Calculated properties

Ga6P4SbAs (C222, orthorhombic), cell parameters taken from In6P4SbAs | DFT-r2SCAN | bulk modulus: 21 GPa
VAu3 (Pm-3m), spins tetrahedral | WC | density of states within about 0.4 eV of the Fermi level: 1.261 states/eV per atom | largest spin moment on one atom: 2.444 μB | energy relative to the parallel start: 133.8 meV per V atom
Zn3Hg2S4Te (Imm2, orthorhombic), (001) plane strained biaxially by +1.6% | DFT-r2SCAN | lattice constant a: 4.094 Å | lattice constant b: 4.133 Å | lattice constant c: 28.24 Å | density: 5.929 g/cm³ | mean distance to the nearest neighbour: 2.440 Å | shortest distance from Te to its first shell of neighbours: 2.602 Å
Pt7Pd2 (P-31m) | PET-OMat-S (machine-learned potential) | shear modulus (Hill average): 40.42 GPa | Young's modulus (Hill average): 114.5 GPa | elastic constant C11: 298.0 GPa | elastic constant C12: 198.0 GPa | elastic constant C13: 186.2 GPa | elastic constant C33: 306.5 GPa